compound & symmetry & system & theory & remark & result \\
\hline
Ta3V4Sn & P4/mmm & neutral V-on-Ta antisite (site 1 of 3), 32-atom cell & DFT-HSE06 & - & average DOS within approximately ±0.4 eV of the Fermi level 0.808 states/eV per atom \\
trigonal TaWMo$_2$N$_4$ & #164 & point defect Ti$_{\mathrm{Mo}}$, substitution level 1/8 & r2SCAN+rVV10 & - & average DOS within approximately ±0.4 eV of the Fermi level 0.313 states/eV per atom \\
monoclinic FeCo$_6$Al$_5$ & #12 & point defect Ga$_{\mathrm{Al}}$ (site 3 of 3), substitution level 1/15 & DFT-HSE06 & - & average DOS within approximately ±0.4 eV of the Fermi level 0.356 states/eV per atom; spin polarization near the Fermi level -12.29 %; total spin magnetic moment of the cell 23.43 Bohr magnetons; largest local magnetic moment (spin contribution) 3.272 Bohr magnetons \\
tetragonal Fe$_7$Ni & #123 & - & vdW-DF2 & - & average DOS within approximately ±0.4 eV of the Fermi level 1.041 states/eV per atom; spin polarization near the Fermi level -20.76 %; largest local magnetic moment (spin contribution) 2.573 Bohr magnetons \\
tetragonal ScPt$_2$Si$_2$ & #129 & point defect Sb$_{\mathrm{Si}}$ (4-fold site), substitution level 1/16 & DFT-PBEsol & - & average DOS within approximately ±0.4 eV of the Fermi level 0.412 states/eV per atom \\
tetragonal Ir$_3$Si & #140 & point defect Rh$_{\mathrm{Ir}}$ (13-fold site), substitution level 1/24 & DFT-HSE06 & - & average DOS within approximately ±0.4 eV of the Fermi level 0.393 states/eV per atom \\
hexagonal Ba$_5$Bi$_3$ & #193 & point defect Cs$_{\mathrm{Ba}}$ (14-fold site), substitution level 1/20 & optB88-vdW & - & average DOS within approximately ±0.4 eV of the Fermi level 0.437 states/eV per atom \\
Ir2Ni4GaSi & P-4m2 & Sn substituting for Si, 1 in 4 & DFT-PBEsol & - & average DOS within approximately ±0.4 eV of the Fermi level 1.068 states/eV per atom; spin polarization near the Fermi level -17.45 %; total spin magnetic moment of the cell 5.412 Bohr magnetons; largest local magnetic moment (spin contribution) 0.455 Bohr magnetons \\
trigonal ZrAgAl & #157 & - & MS-B86bl & - & average DOS within approximately ±0.4 eV of the Fermi level 0.511 states/eV per atom \\
tetragonal HfZrTi$_2$As$_2$ & #107 & - & DFT-PBEsol & - & average DOS within approximately ±0.4 eV of the Fermi level 0.574 states/eV per atom \\
PtPd2Ni5Ge8 & Pm & - & r2SCAN+SOC & - & average DOS within approximately ±0.4 eV of the Fermi level 0.302 states/eV per atom \\
gamma-MoC & #187 & point defect Ge$_{\mathrm{Mo}}$, substitution level 1/18 & DFT (LDA) & - & average DOS within approximately ±0.4 eV of the Fermi level 0.301 states/eV per atom \\
cubic ScCoCuSn & #216 & neutral point defect Co$_{\mathrm{Cu}}$, supercell size: 32 atoms & DFT-r2SCAN & doubtful: the cells may differ in a second way, such as a distortion that only some of them made, so their differences needn't come from the stated change & average DOS within approximately ±0.4 eV of the Fermi level 0.472 states/eV per atom \\
tetragonal Y$_2$AuAg$_3$ & #99 & point defect Ca$_{\mathrm{Y}}$ (next to 6 Ag and 4 Au), substitution level 1/8 & HISS & - & average DOS within approximately ±0.4 eV of the Fermi level 0.297 states/eV per atom \\
hexagonal Pt$_3$In$_2$ & #194 & point defect Tl$_{\mathrm{In}}$ (site 2 of 3), substitution level 1/16 & r2SCAN+SOC & doubtful & average DOS within approximately ±0.4 eV of the Fermi level 0.242 states/eV per atom \\
Y6RuRh5 & Cmmm & neutral Ru-on-Y antisite (next to 6 Rh and 2 Ru), 36-atom cell & DFT-r2SCAN & - & average DOS within approximately ±0.4 eV of the Fermi level 0.552 states/eV per atom \\